compound	space group	theory	remark	energy of mixing from HfZrS2Se2 and HfTiS2Se2 in the P2/m structure [meV/atom]
Hf₂S₄Se₄TiZr	C2/m	DFT (LDA)	doubtful: it includes the strain energy of another functional's geometry	5.463